[HSE06] trigonal C4 Mo1 Nb1 Si2 (P3m1): ΔHf = 0.25 eV/atom